Simulation summary

When CuAu-type NaBi is calculated with r²SCAN, the D(E) averaged from about 0.2 eV below to about 0.2 eV above E_F is 0.356 states/eV per atom and the mean Fermi speed is 10.94 10⁵ m/s.
We ran PET-OMAD-S+D3(BJ) (machine-learned potential) on ordered W0.5Mo0.5STe [Cm] (biaxial ε_∥ = +1.5%, (100) plane) and found that its E(ε) − E(0) is 4.809 meV atom⁻¹ and its average in-plane normal stress (+ tensile, − compressive) is 2.566 GPa.
When ordered Sn0.5Ge0.5O2 [Cmmm] (biaxial ε_∥ = +3%, (001) plane) is calculated with HSE03, the calculated energy band gap is 2.31 eV.
We ran PBEsol on monoclinic HfO2 and found that its m_e* is 1.26 m₀.
When Sn4CGe3 [Amm2] is calculated with r²SCAN, the calculated energy band gap is 0.00 eV.
We ran AM05 on Co5Pd [Amm2] (biaxial ε_∥ = +1.5%, (001) plane) and found that its D(E) averaged from about 0.4 eV below to about 0.4 eV above E_F is 0.995 states/eV per atom, its spin polarization ratio near the Fermi energy is -61.61 % and its largest atomic spin magnetic moment is 1.728 Bohr magnetons.
We ran HSE06@PBE on ordered Hf0.5Zr0.5O2 [P-4m2] and found that its calculated energy band gap is 6.29 eV.
We ran MACE-MPA-0+D3(BJ) (machine-learned potential) on In2GaAl3N6 [P31m] ([0001] axis strained uniaxially by -2.4%) and found that its mean atomic volume is 12.1 A^3/atom.